Simulation summary

HISS run on monoclinic Ag2CdSSe3Si [#8], (010) surface plane, 12.2 Å thick film finished: theoretical Eg = 2.36 eV
HSE03+SOC run on monoclinic Br2F3Tl5 [#12], (010) surface plane, 6.4 Å thick film finished: theoretical Eg = 2.75 eV
r2SCAN run on LiSrBi [Pnma], (100) surface, 12.1 Å film (remark: doubtful: the cells may differ in a second way, such as a distortion that only some of them made, so their differences needn't come from the stated change) finished: theoretical Eg = 0.77 eV
N12-SX run on La2STe2 [Cmc21], (010) surface, 8.8 Å film finished: theoretical Eg = 2.10 eV
HISS run on CaMgGa2Al, (100) film, about 11 Å thick, with Ge for the outermost Al finished: theoretical Eg = 0.00 eV
HSE06 run on monoclinic Rb2Se5 [#12], (010) surface plane, 8.5 Å thick film finished: theoretical Eg = 1.80 eV
HSE06 run on monoclinic AgCuHfP2 [#8] finished: theoretical Eg = 0.00 eV
HSE06 run on monoclinic CaLiPtSr [#8] finished: theoretical Eg = 0.00 eV